Relaxed structures from a DFT study of N on Si's site at the Si core of the Frank partial of vacancy type in SiC (P63mc)

They can include metastable forms and reference structures, such as a clean host or a free molecule. Learned potentials proposed many of the starting structures, and made any amorphous part.

The defect in the dipole's cell (C360NSi359, charge +1), relaxed in r2SCAN:
720
Lattice="15.9459 -19.0004 0.0069 16.0182 19.0004 0.1043 0 0 12.3107" pbc="T T T"
Si 19.474 -8.435 0.048
C 14.198 -6.488 0.05
C 19.489 -6.545 0.07
Si 15.984 -5.93 0.068
Si 21.242 -5.869 0.075
C 16.037 -4.06 0.105
C 21.284 -4.002 0.08
C 10.71 -3.707 0.068
Si 17.8 -3.438 0.109
Si 12.551 -3.336 0.104
Si 23.018 -3.321 0.072
C 17.882 -1.566 0.15
Si 21.384 -0.923 0.139
C 8.991 2.864 0.12
Si 21.254 3.987 0.148
C 10.69 5.605 0.117
Si 7.117 5.744 0.066
C 21.279 5.847 0.106
C 16.012 5.931 0.124
Si 12.458 6.375 0.12
Si 17.771 6.571 0.116
C 7.126 7.654 0.065
C 12.466 8.256 0.097
C 17.767 8.464 0.091
Si 10.658 8.678 0.087
Si 15.989 9.08 0.091
C 12.695 -1.511 0.187
Si 10.983 -0.871 0.237
Si 16.139 -0.935 0.161
C 16.134 0.929 0.194
Si 19.554 1.545 0.223
Si 14.395 1.55 0.208
C 14.298 3.41 0.164
C 19.501 3.415 0.158
Si 10.736 3.744 0.155
Si 16.036 4.057 0.154
C 11.047 0.918 0.295
C 21.301 0.903 0.302
Si 9.225 1.023 0.399
Si 6.355 0.231 1.222
C 4.489 -0.357 1.344
C 7.997 -3.316 1.406
C 2.618 -2.9 1.443
Si 4.452 -2.305 1.417
Si 0.787 0.325 1.423
C 25.266 0.455 1.356
C 16.781 -16.753 1.468
C 18.617 -14.2 1.519
C 13.233 -14.037 1.5
Si 15.032 -13.487 1.512
Si 20.407 -13.519 1.547
C 15.042 -11.569 1.542
C 9.73 -11.101 1.518
Si 13.285 -10.822 1.535
C 7.943 -8.387 1.501
Si 11.513 -8.147 1.538
C 6.161 -5.673 1.476
Si 7.968 -5.223 1.462
C 29.044 -2.928 1.533
C 30.885 -0.304 1.535
Si 27.191 0.539 1.483
C 6.349 2.285 1.479
Si 2.665 2.878 1.468
Si 14.945 16.761 1.538
C 20.402 -11.587 1.572
Si 18.607 -10.997 1.561
C 18.6 -9.096 1.58
C 13.265 -8.93 1.554
C 23.923 -8.748 1.601
Si 16.83 -8.457 1.576
Si 22.116 -8.31 1.597
C 16.849 -6.567 1.603
C 22.116 -6.441 1.612
C 11.52 -6.265 1.556
Si 18.614 -5.939 1.613
Si 13.34 -5.832 1.591
Si 23.858 -5.722 1.606
C 18.661 -4.065 1.637
C 13.402 -3.983 1.638
C 23.834 -3.903 1.608
Si 15.186 -3.418 1.649
Si 20.411 -3.407 1.639
Si 9.817 -3.011 1.61
Si 25.454 -2.97 1.557
Si 24.232 -1.093 1.557
C 27.368 2.52 1.563
Si 29.19 3.029 1.575
Si 8.04 3.306 1.632
Si 23.883 3.788 1.573
C 8.03 5.218 1.618
C 23.936 5.636 1.584
Si 25.755 6.001 1.6
Si 9.777 6.096 1.647
Si 20.416 6.508 1.643
C 9.796 7.982 1.629
Si 7.981 8.37 1.606
C 15.119 8.428 1.634
C 20.417 8.39 1.621
Si 23.994 8.723 1.608
Si 13.324 8.947 1.631
Si 18.654 9.078 1.625
C 13.307 10.855 1.606
C 18.637 10.978 1.606
Si 11.498 11.313 1.59
Si 22.199 11.416 1.602
Si 16.853 11.636 1.603
C 11.467 13.256 1.56
C 16.831 13.559 1.582
Si 13.197 14.099 1.568
Si 18.632 14.175 1.575
C 15.284 -1.554 1.698
C 20.513 -1.548 1.674
Si 13.555 -0.915 1.724
Si 18.743 -0.939 1.689
C 18.708 0.924 1.75
Si 16.966 1.561 1.731
C 11.683 3.321 1.706
C 16.901 3.438 1.697
C 22.097 3.353 1.691
Si 13.413 3.99 1.698
Si 18.646 4.054 1.691
C 13.372 5.843 1.664
C 18.643 5.93 1.658
Si 15.125 6.539 1.659
C 9.952 -1.18 1.805
C 13.574 0.927 1.757
Si 11.832 1.506 1.809
Si 22.174 1.511 1.887
C 8.766 -0.069 2.047
C 7.281 -0.559 2.611
Si 24.483 1.28 2.838
Si 7.177 -2.51 2.9
Si 3.564 0.305 2.916
C 14.041 -16.69 3.004
Si 15.875 -16.096 3.013
C 15.914 -14.172 3.046
Si 12.384 -13.295 3.044
Si 8.845 -7.849 3.04
C 8.832 -5.949 3.019
Si 5.308 -4.947 3.007
C 5.339 -3.003 2.967
C 1.712 -0.324 2.953
C 28.055 -0.266 3.039
C 3.585 2.237 2.998
Si 5.404 2.907 3.026
Si 17.713 -13.556 3.061
C 17.717 -11.637 3.092
C 12.384 -11.383 3.07
Si 15.942 -10.969 3.086
Si 21.264 -10.888 3.121
Si 10.637 -10.568 3.06
C 15.936 -9.074 3.108
C 21.251 -8.998 3.129
C 10.599 -8.677 3.071
Si 14.178 -8.366 3.1
Si 19.472 -8.437 3.126
Si 24.795 -8.043 3.141
C 14.198 -6.488 3.127
C 19.481 -6.549 3.15
C 24.795 -6.17 3.138
Si 15.984 -5.931 3.145
Si 10.661 -5.571 3.095
Si 26.508 -5.26 3.127
C 10.711 -3.707 3.146
Si 22.984 -3.319 3.143
C 26.479 -3.329 3.096
Si 28.14 -2.321 3.091
C 23.153 -1.423 3.111
Si 29.959 0.361 3.073
C 24.703 3.093 3.096
Si 26.548 3.328 3.112
C 5.383 4.871 3.079
C 26.604 5.247 3.135
Si 7.118 5.744 3.144
Si 23.077 6.326 3.138
C 7.127 7.653 3.142
C 23.077 8.201 3.145
C 10.661 10.574 3.139
C 21.3 10.847 3.143
C 15.966 10.987 3.146
Si 14.166 11.561 3.141
Si 19.534 11.588 3.141
C 14.126 13.506 3.116
C 19.521 13.509 3.119
Si 15.914 14.192 3.114
C 15.874 16.121 3.088
Si 17.713 16.753 3.08
Si 21.232 -5.871 3.154
C 16.038 -4.06 3.181
C 21.253 -4.003 3.174
Si 17.802 -3.439 3.185
Si 12.552 -3.336 3.182
C 17.885 -1.566 3.224
Si 16.14 -0.935 3.237
Si 21.358 -0.914 3.23
C 8.991 2.864 3.198
C 14.298 3.411 3.241
C 19.497 3.42 3.235
Si 10.736 3.745 3.233
Si 21.252 3.989 3.226
Si 16.035 4.058 3.231
C 10.69 5.606 3.195
C 21.278 5.849 3.184
C 16.011 5.932 3.201
Si 12.458 6.377 3.197
Si 17.771 6.572 3.193
C 12.466 8.258 3.175
C 17.766 8.465 3.168
Si 10.66 8.685 3.163
Si 21.321 8.956 3.156
Si 15.988 9.082 3.169
C 12.697 -1.511 3.265
Si 10.984 -0.871 3.314
C 16.133 0.93 3.27
Si 14.395 1.55 3.286
Si 19.543 1.551 3.301
C 11.047 0.918 3.373
C 21.28 0.913 3.383
Si 9.226 1.023 3.477
Si 6.354 0.23 4.3
C 4.488 -0.357 4.422
C 25.259 0.46 4.425
C 16.781 -16.752 4.546
Si 7.968 -5.223 4.539
C 7.997 -3.316 4.484
C 2.61 -2.9 4.52
Si 4.448 -2.305 4.494
Si 0.786 0.326 4.501
Si 2.664 2.878 4.546
C 18.617 -14.2 4.597
C 13.234 -14.037 4.577
Si 15.033 -13.487 4.59
Si 20.406 -13.52 4.625
C 15.042 -11.569 4.62
C 9.731 -11.099 4.596
Si 18.607 -10.998 4.639
Si 13.286 -10.821 4.613
C 13.266 -8.93 4.632
C 7.942 -8.388 4.579
Si 11.513 -8.146 4.616
C 11.521 -6.265 4.634
C 6.161 -5.673 4.553
C 29.086 -2.924 4.643
Si 24.226 -1.097 4.617
C 30.887 -0.303 4.614
Si 27.186 0.537 4.557
C 6.349 2.285 4.556
C 27.367 2.521 4.64
Si 14.954 16.76 4.631
C 20.401 -11.589 4.651
C 18.598 -9.097 4.659
C 23.923 -8.748 4.678
Si 16.829 -8.458 4.655
Si 22.116 -8.31 4.673
C 16.845 -6.568 4.682
C 22.116 -6.44 4.688
Si 18.608 -5.94 4.692
Si 13.341 -5.832 4.67
Si 23.86 -5.715 4.678
C 18.648 -4.067 4.72
C 13.404 -3.983 4.716
C 23.843 -3.893 4.675
Si 15.189 -3.418 4.728
Si 20.393 -3.408 4.72
Si 9.817 -3.011 4.688
Si 25.486 -2.97 4.669
Si 29.19 3.029 4.652
Si 8.04 3.306 4.71
Si 23.881 3.801 4.657
C 8.03 5.218 4.696
C 23.935 5.644 4.667
C 13.373 5.844 4.741
C 18.643 5.932 4.737
Si 25.756 6.004 4.679
Si 9.778 6.098 4.725
Si 15.126 6.539 4.736
Si 20.417 6.508 4.722
C 9.798 7.986 4.706
Si 7.981 8.371 4.683
C 15.12 8.427 4.712
C 20.417 8.39 4.699
Si 23.994 8.722 4.686
Si 13.327 8.946 4.709
Si 18.653 9.079 4.703
C 13.312 10.851 4.685
C 18.635 10.978 4.684
Si 11.505 11.306 4.679
Si 22.199 11.416 4.68
Si 16.85 11.637 4.681
C 11.481 13.228 4.666
C 16.825 13.561 4.66
Si 13.204 14.098 4.658
Si 18.628 14.175 4.653
C 15.287 -1.554 4.776
C 20.493 -1.548 4.761
Si 13.557 -0.916 4.802
Si 18.734 -0.938 4.772
C 13.575 0.926 4.835
C 18.7 0.926 4.829
Si 16.962 1.563 4.81
C 11.683 3.321 4.784
C 16.9 3.439 4.775
C 22.097 3.356 4.769
Si 13.413 3.991 4.775
Si 18.644 4.056 4.77
C 9.952 -1.18 4.882
Si 11.833 1.506 4.886
Si 22.168 1.514 4.96
C 8.766 -0.069 5.124
C 7.281 -0.558 5.688
Si 24.48 1.277 5.909
C 5.339 -3.003 6.043
Si 7.177 -2.509 5.977
C 1.712 -0.324 6.031
Si 3.564 0.305 5.994
C 14.041 -16.69 6.081
Si 15.874 -16.096 6.09
C 15.913 -14.172 6.124
Si 17.713 -13.556 6.139
Si 12.383 -13.296 6.121
C 12.383 -11.384 6.148
Si 10.637 -10.569 6.138
C 10.599 -8.678 6.149
Si 8.845 -7.849 6.118
C 8.832 -5.949 6.096
Si 5.308 -4.947 6.084
C 28.057 -0.266 6.118
Si 29.96 0.361 6.149
C 3.585 2.237 6.076
Si 5.404 2.907 6.104
C 17.717 -11.637 6.171
Si 15.942 -10.969 6.165
Si 21.264 -10.888 6.199
C 15.936 -9.074 6.187
C 21.251 -8.998 6.207
Si 14.178 -8.366 6.179
Si 19.472 -8.438 6.204
Si 24.795 -8.044 6.217
C 14.198 -6.488 6.207
C 19.481 -6.549 6.227
C 24.795 -6.171 6.215
Si 15.984 -5.931 6.225
Si 21.232 -5.871 6.228
Si 10.661 -5.571 6.173
Si 26.508 -5.26 6.218
C 21.253 -4.003 6.248
C 10.711 -3.707 6.223
Si 22.983 -3.319 6.206
C 26.479 -3.329 6.235
Si 28.141 -2.321 6.185
C 23.152 -1.422 6.187
C 24.703 3.09 6.175
Si 26.548 3.327 6.189
C 5.383 4.871 6.157
C 26.603 5.246 6.213
Si 7.118 5.744 6.221
Si 23.077 6.324 6.22
C 7.127 7.653 6.22
C 23.077 8.199 6.225
C 17.766 8.465 6.247
Si 10.66 8.685 6.244
Si 21.321 8.955 6.234
Si 15.988 9.082 6.247
C 10.661 10.574 6.224
C 21.3 10.847 6.221
C 15.966 10.987 6.225
Si 14.166 11.561 6.221
Si 19.534 11.588 6.218
C 14.127 13.506 6.205
C 19.521 13.509 6.196
Si 15.914 14.192 6.198
C 15.875 16.121 6.179
Si 17.713 16.753 6.164
C 16.038 -4.06 6.263
Si 17.802 -3.439 6.269
Si 12.552 -3.336 6.259
C 17.885 -1.566 6.31
C 12.697 -1.511 6.343
Si 16.14 -0.936 6.319
Si 21.357 -0.914 6.305
C 8.991 2.864 6.275
C 14.298 3.411 6.319
C 19.497 3.42 6.313
Si 10.736 3.745 6.31
Si 21.253 3.987 6.304
Si 16.035 4.058 6.31
C 10.69 5.606 6.272
C 21.279 5.847 6.264
C 16.011 5.932 6.28
Si 12.458 6.377 6.275
Si 17.771 6.572 6.272
C 12.467 8.258 6.252
Si 10.984 -0.871 6.392
C 16.132 0.929 6.35
Si 14.394 1.55 6.364
Si 19.54 1.551 6.378
C 11.047 0.918 6.45
C 21.276 0.912 6.457
Si 9.226 1.023 6.554
Si 6.355 0.231 7.378
C 4.489 -0.357 7.499
C 25.27 0.452 7.495
C 16.781 -16.752 7.623
C 6.161 -5.673 7.631
Si 7.968 -5.223 7.617
C 7.997 -3.316 7.561
C 2.618 -2.9 7.598
Si 4.452 -2.305 7.572
Si 0.787 0.325 7.579
Si 27.192 0.538 7.632
C 6.349 2.285 7.634
Si 2.665 2.878 7.623
C 18.618 -14.2 7.675
C 13.233 -14.038 7.655
Si 15.032 -13.487 7.667
Si 20.407 -13.519 7.703
C 15.041 -11.57 7.698
C 20.402 -11.587 7.73
C 9.73 -11.102 7.673
Si 18.608 -10.997 7.717
Si 13.285 -10.822 7.692
C 18.6 -9.096 7.738
C 13.265 -8.931 7.71
Si 16.83 -8.457 7.733
C 7.943 -8.388 7.656
Si 22.116 -8.311 7.749
Si 11.513 -8.147 7.694
C 11.52 -6.265 7.712
Si 13.34 -5.832 7.748
Si 23.858 -5.723 7.749
C 23.832 -3.904 7.741
Si 24.231 -1.096 7.68
C 30.885 -0.304 7.693
C 27.368 2.519 7.717
Si 29.19 3.029 7.729
Si 23.884 3.782 7.741
C 23.937 5.631 7.75
C 16.831 13.559 7.738
Si 13.198 14.1 7.747
Si 18.632 14.175 7.73
Si 14.947 16.761 7.723
C 23.923 -8.748 7.755
C 16.849 -6.567 7.761
C 22.116 -6.441 7.764
Si 18.614 -5.939 7.771
C 18.661 -4.065 7.804
C 13.402 -3.983 7.795
Si 15.186 -3.418 7.806
Si 20.411 -3.408 7.801
Si 9.817 -3.011 7.765
Si 25.453 -2.971 7.78
C 29.048 -2.927 7.751
C 20.513 -1.548 7.848
Si 8.04 3.306 7.788
C 22.099 3.348 7.848
Si 18.646 4.054 7.848
C 8.03 5.218 7.774
C 13.372 5.843 7.819
C 18.643 5.93 7.815
Si 25.755 6 7.757
Si 9.778 6.096 7.802
Si 15.125 6.539 7.814
Si 20.416 6.507 7.8
C 9.796 7.982 7.783
Si 7.981 8.37 7.76
C 15.119 8.428 7.79
C 20.417 8.389 7.777
Si 23.994 8.723 7.764
Si 13.324 8.947 7.787
Si 18.654 9.078 7.781
C 13.307 10.855 7.765
C 18.637 10.978 7.761
Si 11.499 11.313 7.768
Si 22.199 11.416 7.757
Si 16.853 11.636 7.759
C 11.467 13.257 7.772
C 15.284 -1.554 7.855
Si 13.555 -0.915 7.88
Si 18.743 -0.939 7.854
C 13.574 0.927 7.913
C 18.704 0.924 7.908
Si 16.964 1.561 7.889
C 11.683 3.321 7.861
C 16.901 3.438 7.852
Si 13.413 3.99 7.853
C 9.952 -1.18 7.96
Si 11.832 1.506 7.964
Si 22.17 1.504 8.032
C 8.766 -0.069 8.202
C 7.282 -0.558 8.766
Si 24.486 1.227 8.994
C 5.341 -3.002 9.121
Si 7.178 -2.509 9.055
C 1.714 -0.323 9.108
Si 3.565 0.306 9.071
C 14.041 -16.69 9.159
Si 15.875 -16.095 9.168
C 15.913 -14.172 9.202
Si 17.713 -13.556 9.217
Si 12.381 -13.3 9.198
C 17.717 -11.636 9.249
C 12.381 -11.387 9.225
Si 15.942 -10.969 9.242
Si 10.636 -10.57 9.215
C 10.599 -8.679 9.226
Si 8.845 -7.849 9.195
C 8.831 -5.949 9.174
Si 5.309 -4.946 9.162
C 28.062 -0.258 9.201
Si 29.966 0.363 9.228
C 3.586 2.237 9.154
Si 5.405 2.907 9.181
C 5.383 4.871 9.235
Si 17.721 16.753 9.238
Si 21.265 -10.885 9.278
C 15.936 -9.074 9.264
C 21.255 -8.991 9.288
Si 14.178 -8.366 9.257
Si 19.474 -8.436 9.283
Si 24.794 -8.051 9.297
C 14.198 -6.488 9.284
C 19.489 -6.546 9.307
C 24.79 -6.176 9.292
Si 15.984 -5.93 9.302
Si 21.242 -5.87 9.306
Si 10.661 -5.571 9.251
Si 26.479 -5.26 9.331
C 16.038 -4.059 9.339
C 21.284 -4.003 9.342
C 10.71 -3.707 9.301
Si 17.8 -3.438 9.345
Si 12.551 -3.336 9.337
Si 23.014 -3.324 9.274
Si 28.108 -2.293 9.306
C 23.205 -1.451 9.282
C 24.704 3.049 9.266
Si 26.547 3.316 9.268
C 26.599 5.237 9.291
C 10.69 5.605 9.349
Si 7.117 5.744 9.299
C 21.279 5.845 9.34
Si 23.077 6.324 9.297
Si 17.771 6.571 9.349
C 7.127 7.654 9.297
C 23.077 8.199 9.302
C 12.466 8.256 9.33
C 17.766 8.464 9.324
Si 10.658 8.678 9.32
Si 21.321 8.955 9.312
Si 15.989 9.08 9.324
C 10.657 10.564 9.3
C 21.301 10.846 9.299
C 15.969 10.985 9.302
Si 14.17 11.557 9.299
Si 19.535 11.587 9.296
C 14.137 13.501 9.28
C 19.523 13.508 9.274
Si 15.922 14.191 9.274
C 15.889 16.12 9.252
C 17.883 -1.566 9.386
C 12.696 -1.511 9.421
Si 16.139 -0.935 9.396
Si 21.381 -0.925 9.396
C 16.133 0.929 9.428
Si 14.395 1.55 9.442
C 8.991 2.864 9.353
C 14.298 3.41 9.397
C 19.5 3.415 9.391
Si 10.736 3.744 9.388
Si 21.254 3.985 9.382
Si 16.036 4.057 9.387
C 16.012 5.931 9.357
Si 12.458 6.375 9.353
C 26.314 -3.297 9.471
Si 10.983 -0.871 9.47
C 11.047 0.918 9.528
C 21.292 0.901 9.536
Si 19.549 1.545 9.455
Si 9.226 1.023 9.632
Si 6.355 0.231 10.455
C 7.997 -3.316 10.639
Si 4.453 -2.305 10.65
C 4.49 -0.357 10.577
C 25.302 0.324 10.592
C 16.782 -16.752 10.701
C 13.231 -14.04 10.732
Si 15.031 -13.488 10.745
C 7.943 -8.388 10.734
C 6.162 -5.673 10.709
Si 7.968 -5.223 10.695
C 2.62 -2.9 10.676
Si 0.79 0.327 10.657
Si 27.207 0.533 10.717
C 6.349 2.285 10.712
Si 2.665 2.878 10.701
C 18.618 -14.2 10.752
Si 20.407 -13.519 10.78
C 15.04 -11.57 10.775
C 20.402 -11.587 10.807
C 9.73 -11.103 10.751
Si 18.607 -10.997 10.794
Si 13.284 -10.823 10.769
C 18.599 -9.095 10.814
C 13.265 -8.931 10.787
C 23.925 -8.75 10.833
Si 16.83 -8.457 10.81
Si 22.126 -8.298 10.829
Si 11.513 -8.147 10.771
C 16.849 -6.567 10.837
C 22.14 -6.408 10.843
C 11.52 -6.265 10.79
Si 18.613 -5.938 10.847
Si 13.34 -5.832 10.825
Si 23.902 -5.698 10.832
C 23.988 -3.81 10.826
Si 9.817 -3.011 10.843
N 25.379 -2.982 10.82
C 29.093 -2.925 10.797
Si 24.288 -1.25 10.772
C 30.89 -0.302 10.769
C 27.365 2.511 10.796
Si 29.189 3.026 10.807
Si 23.883 3.786 10.813
C 23.936 5.633 10.822
Si 25.754 5.999 10.834
Si 7.98 8.368 10.838
Si 23.994 8.722 10.841
C 13.315 10.844 10.841
C 18.638 10.977 10.839
Si 11.508 11.293 10.835
Si 22.2 11.416 10.835
Si 16.854 11.635 10.837
C 11.488 13.21 10.822
C 16.834 13.559 10.815
Si 13.209 14.091 10.813
Si 18.634 14.175 10.808
Si 14.965 16.761 10.786
C 18.658 -4.065 10.876
C 13.402 -3.983 10.872
Si 15.186 -3.418 10.883
Si 20.405 -3.408 10.876
C 15.284 -1.554 10.932
C 20.506 -1.551 10.919
Si 18.74 -0.938 10.928
Si 8.04 3.306 10.865
C 11.683 3.321 10.939
C 22.099 3.348 10.925
C 16.902 3.438 10.93
Si 13.413 3.99 10.931
Si 18.647 4.053 10.925
C 8.029 5.218 10.851
C 13.373 5.843 10.897
C 18.643 5.929 10.892
Si 9.777 6.095 10.88
Si 15.126 6.537 10.892
Si 20.416 6.506 10.877
C 9.796 7.981 10.862
C 15.122 8.424 10.868
C 20.417 8.389 10.854
Si 13.328 8.941 10.864
Si 18.654 9.078 10.858
C 9.952 -1.18 11.038
Si 13.554 -0.915 10.958
C 13.574 0.927 10.991
C 18.709 0.924 10.986
Si 11.832 1.506 11.042
Si 16.967 1.561 10.966
Si 22.182 1.505 11.108
C 8.766 -0.069 11.28
C 7.282 -0.559 11.844
Si 7.178 -2.509 12.133
Si 3.565 0.306 12.149
Si 24.495 1.227 12.059
C 14.041 -16.69 12.237
Si 15.875 -16.095 12.245
Si 5.309 -4.946 12.24
C 26.314 -3.292 12.166
C 5.341 -3.002 12.2
C 1.714 -0.324 12.186
C 3.586 2.237 12.232
C 15.913 -14.172 12.279
Si 17.713 -13.556 12.294
Si 12.381 -13.299 12.277
C 17.717 -11.636 12.325
C 12.382 -11.386 12.303
Si 15.942 -10.969 12.319
Si 10.636 -10.57 12.293
C 15.936 -9.074 12.341
C 10.599 -8.679 12.303
Si 14.178 -8.366 12.333
Si 8.845 -7.849 12.273
C 8.831 -5.949 12.251
Si 10.661 -5.571 12.328
Si 26.479 -5.259 12.324
Si 28.104 -2.295 12.278
C 23.214 -1.446 12.325
C 28.061 -0.258 12.269
Si 29.966 0.363 12.306
Si 5.405 2.907 12.259
C 24.706 3.057 12.318
Si 26.547 3.319 12.344
C 5.383 4.871 12.312
Si 15.922 14.19 12.349
C 15.889 16.12 12.326
Si 17.721 16.753 12.316
Si 21.265 -10.885 12.352
C 21.255 -8.99 12.359
Si 24.794 -8.051 12.372
C 24.79 -6.175 12.371
C 26.601 5.24 12.368
Si 23.077 6.325 12.371
C 23.077 8.2 12.378
Si 21.321 8.956 12.389
C 10.657 10.564 12.373
C 21.301 10.847 12.376
C 15.969 10.985 12.379
Si 14.17 11.557 12.374
Si 19.535 11.588 12.374
C 14.137 13.501 12.353
C 19.523 13.508 12.352
